Simulation summary

Measurements on Ca3SiO5 (R3m) find a formation enthalpy of -2929 kJ/mol (hatrurite, 298 K). rhombohedral Ca3SiO5 [R3m] was studied in SevenNet-l3i5 (machine-learned potential), where its formation energy equals -3.0 eV per atom.
orthorhombic MoW3 [Ama2] was studied in r²SCAN, where its formation energy equals 0.1 eV per atom.